Simulation summary

Compound, Symmetry, Method, Result
Zr2CoAl3, R-3m, r²SCAN, EFG V_zz (Zr) -0.53 ×10²¹ V/m²; η_Q(Zr) 0.41; modulus of the zirconium nuclear quadrupole coupling e²Qq/h 2.24 MHz; position of the highest-frequency peak in the zirconium NQR spectrum 0.653 MHz; EFG V_zz (Co) 2.31 ×10²¹ V/m²; η_Q(Co) 0.18
BaRu3Ge6, Cmcm, r²SCAN, EFG V_zz (Ba) 5.07 ×10²¹ V/m²; η_Q(Ba) 0.28; modulus of the barium nuclear quadrupole coupling e²Qq/h 28.9 MHz; position of the highest-frequency peak in the barium NQR spectrum 14.6 MHz